DFT results

BeOs2Si (Fm-3m), (110) surface, 8.1 Å film; MACE-MPA-0 (machine-learned potential); specific surface energy: 2.20 J/m²
PdPtSbI(11-20) surface (P3m1), t_film = 6.3 Å; PBEsol; E_vac − E_F: 4.75 eV
dipalladium silicide (P31m); PBE; density of states within about 0.4 eV of the Fermi energy: 0.199 states/eV per atom
titanium(001) surface (Fm-3m), t_film = 12.3 Å; r2SCAN; E_vac − E_F: 4.03 eV [experimental value: Ti (hcp, P63/mmc): work function 4.33 eV]
orthorhombic-I hafnium dioxide(001) surface, t_film = 5.0 Å; HSE06@PBE; EA: 3.54 eV [experimental value: HfO2 (phase not stated): electron affinity 2.5 eV]
Ti3Hf2C2N3 (R3m), neutral C vacancy (site 2 of 2), 40-atom cell, from the pure elements; MACE-MPA-0 (machine-learned potential); formation energy E_f: 1.55 eV
iron(II) chloride (R-3m), 2D sheet, 4 monolayers; LDA; density of states within about 0.2 eV of the Fermi energy: 0.934 states/eV per atom; near-E_F spin polarization: -100 %; largest local magnetic moment (spin contribution): 3.375 Bohr magnetons
Ti3Cr2N5 (R-3m); PBE (remark: not the ground state); density of states within about 0.4 eV of the Fermi energy: 0.468 states/eV per atom; near-E_F spin polarization: 15.89 %; largest local magnetic moment (spin contribution): 2.112 Bohr magnetons
ordered Ge0.75Si0.25 (Cm); HSEsol; computed band-gap energy: 0.88 eV
tungsten hemiboride(101) surface (I4/mcm), t_film = 7.2 Å; LDA; density of states within about 0.2 eV of the Fermi energy: 0.565 states/eV per atom
In3P2Sb (I-4m2); r2SCAN; volume per atom: 28.7 Å³ per atom
D03 Mg3La; PET-OMAD-S (machine-learned potential); B_0: 35 GPa